hexagonal RuMoSi (P-6m2) was studied in hybrid DFT (HSE06) (remark: doubtful: it includes the strain energy of another functional's geometry), where its energy of formation equals -0.41 eV per atom. Within DFT-PBEsol, triclinic Ga3Al3N3P2As (P1) (superlattice, 2/2 stacking) is found to have an energy of formation of -0.53 eV per atom. Within optB86b-vdW, trigonal Sn2Ca3Sr3O (P3m1) (superlattice, 1/1 stacking) (remark: doubtful: it includes the strain energy of another functional's geometry) is found to have an energy of formation of -1.11 eV per atom. Within rev-vdW-DF2, rhombohedral TlCaSeBr (R3m) is found to have an energy of formation of -1.54 eV per atom. Within DFT (r2SCAN), FeNiZn4Ag2 (P4/mmm) (remark: doubtful: it includes the strain energy of another functional's geometry) is found to have an energy of formation of 0.03 eV per atom. Within DFT (r2SCAN), hexagonal MoNiAs2 (P63/mmc) is found to have an energy of formation of -0.33 eV per atom. Within N12, orthorhombic Ni2MnHfLu (Pmmn) (superlattice, 2/2 stacking) (remark: doubtful: it relaxed to a cell whose proportions differ from the given one's by over 8%) is found to have an energy of formation of -0.26 eV per atom. tetragonal SnIr4Sc2Ge (P4/nmm) (superlattice, 2/2 stacking) was studied in BEEF-vdW (remark: doubtful: it includes the strain energy of another functional's geometry), where its energy of formation equals -0.67 eV per atom. Within DFT-PBEsol, MnCo3Al4 (P4/mmm) is found to have an energy of formation of -0.53 eV per atom. Within DFT-PBEsol, tetragonal AgRu4MoTi2 (P4/mmm) is found to have an energy of formation of -0.18 eV per atom. Within DFT-PBEsol, orthorhombic Sc3LaAs2P2 (Cmmm) (superlattice, 1/1 stacking) is found to have an energy of formation of -1.42 eV per atom. rhombohedral RuKCsI6 (R-3m) (superlattice, 2/2 stacking) was studied in DFT (r2SCAN) (remark: doubtful: it includes the strain energy of another functional's geometry), where its energy of formation equals -0.99 eV per atom.